DFT results

| Formula | Symmetry | Functional | Compression modulus [GPa] | observed |
|---|---|---|---|---|
| AlIn3Zn4Ba2 | P-4m2 | r2SCAN | 48 | - |
| RhCoY2O6 | P21/c | r²SCAN+U | 215 | - |
| Ga2InAs3 | Cc | r²SCAN+rVV10 | 69 | - |
| Bi7O20P4 | P-1 | r2SCAN | 72 | - |
| SnAgLu | P-62m | r2SCAN | 84 | - |
| CuRh2Ge | Fm-3m | r2SCAN | 226 | - |
| LaCa3P3 | P213 | r2SCAN | 54 | - |
| Ba3Pb2(BO3)3Br | C2221 | r2SCAN | 52 | - |
| Sc2Se3 (scandium(III) selenide) | R-3 | r2SCAN | 54 | - |
| Zr4ZnN2S | P-6m2 | r2SCAN | 156 | - |
| NiIr8 | I4/mmm | r2SCAN | 358 | - |
| CrSmB4 | Pbam | r2SCAN | 198 | - |
| TiNi (nickel titanium) | P31m | r2SCAN | 163 | TiNi (phase not stated): bulk modulus 140 GPa |
| AuMn | P4/mmm | r2SCAN | 122 | - |
| Zr5Si2P2 | Cmce | r2SCAN | 144 | - |
| La3PtIn | C2/m | r2SCAN | 37 | - |
| Ti4Pd | I4/mmm | r2SCAN | 126 | - |
| AlCaF6 | Fm-3m | r2SCAN | 62 | - |
| CoTi6As2 | P-62m | r2SCAN | 146 | - |
| Ni5GeP | P4/mmm | r2SCAN | 211 | - |
| Sc7V9O24 | P1 | r²SCAN+U | 196 | - |
| La2PdO2 | I4/mmm | r2SCAN | 65 | - |
| Li4P2O8·4H2O | P21/c | r2SCAN | 41 | - |
| Rh5Ru | P4/mmm | r2SCAN | 291 | - |